First-principles data

At the SG4 level, L10 HgPt(1 1 0) surface (4.2 Å film) shows a work function Φ of 4.83 eV.

According to DFT-PBEsol, the (100) surface of YCu4Zn2 in I4/mmm (12.7 Å film) has a work function Φ of 4.24 eV.